Task: estimate the DFT (r2SCAN) result for monoclinic Li2PaGeSe4 in P2/m.
Answer: ΔHf -1.18 eV atom⁻¹

Task: estimate the r2SCAN+rVV10 result for CsAgHfSe3 in P21/m.
Answer: ΔHf -1.27 eV atom⁻¹

Q: What does r2SCAN+rVV10 give for Rb3Ag4Cl9 in R-3m?
A: The ΔHf is -1.28 eV atom⁻¹.

Task: estimate the r2SCAN+rVV10 result for orthorhombic PtSnS3 in Pnma.
Answer: ΔHf -0.44 eV atom⁻¹